At the r2SCAN+rVV10 level, MoO2Br2 adsorbed on TiN(111) capped by 1 ML O in the next-layer N positions, with one in three O bearing H (0.93 nm² supercell) (remark: crowded by its periodic images; the adsorbed molecule is an ion) shows a change in the cell's dipole moment on adsorption (positive if its positive end points outward) of -0.94 e Å, a Φ(with adsorbate) − Φ(without adsorbate) of 1.84 eV, a zero-point vibrational energy correction to E$_{ads}$ of -0.05 eV and a harmonic entropy change of adsorption, ΔS$_{ads}$(250 °C, 1 bar) of -184 J/(mol K). At the r2SCAN+rVV10 level, aniline adsorbed on amorphous SiO$_{2}$ with a methylated surface, used as a model of SiOCH, having 2.8 Si-CH$_{3}$ and 1.4 OH per square nanometer (1.45 nm² supercell) (remark: one patch of a glass that a learned potential made; the slab may have a lower form) shows a change in the cell's dipole moment on adsorption (positive if its positive end points outward) of 0.06 e Å, a zero-point vibrational energy correction to E$_{ads}$ of 0.06 eV and a harmonic entropy change of adsorption, ΔS$_{ads}$(250 °C, 1 bar) of -180 J/(mol K).